Computed values

Calculations on substitutional Zn on an Al site near the amorphous Al2O3/amorphous In3GaZn2O8 interface (d = 1.2 Å from interface 2 into a-Al2O3, local coordination 4 × O) with r2SCAN meta-GGA (remark: one site in one model; shallow levels aren't counted) yield a stable charge q between the valence and conduction band edges of a-In3GaZn2O8 of -1 e. With r2SCAN meta-GGA, we obtain for substitutional Sn on an In site near the amorphous HfO2/amorphous In3GaZn2O8 interface (d = 1.8 Å from interface 2 into a-In3GaZn2O8, local coordination 6 × O) (remark: one site in one model; shallow levels aren't counted) a stable charge q between the valence and conduction band edges of a-In3GaZn2O8 of 1 e.